DFT results

compound, symmetry, system, method, result
YAg₂ScO₄, Pbcn, -, DFT-r2SCAN, calculated VBM–CBM gap 2.72 eV
MnFeRu₄SnSb, P4/mmm, -, DFT-r2SCAN, maximum local magnetic moment 3.67 μB; saturation magnetic polarisation J_s 0.80 T; magnitude of the spin polarization at the Fermi level 85 %; energy of the lowest non-ferromagnetic order relative to the ferromagnetic state 49 meV per magnetic atom
NbWS₅, P1̄, -, r2SCAN+rVV10, E_f -0.91 eV atom⁻¹
NaSb, P2₁/c, -, r2SCAN+rVV10, bulk modulus B_0 24 GPa
Hf₂Mn₃Co, R3̄m, -, DFT-r2SCAN, bulk modulus B_0 120 GPa
MnFeSe2I, C2/m, -, r2SCAN+rVV10, ρ_calc 5.03 g/cm3; E_compound − E_competing phases 62 meV atom⁻¹; crystal binding energy relative to isolated atoms 3.61 eV atom⁻¹
La₂MoN₃, C2/m, -, DFT-r2SCAN, ρ_calc 7.38 g/cm3; crystal binding energy relative to isolated atoms 5.91 eV atom⁻¹; electronic density of states at the Fermi level N(E_F) 0.189 per eV per atom
SrMoSiO₆, P2/c, non-spin-polarized, DFT-r2SCAN, E_f -2.80 eV atom⁻¹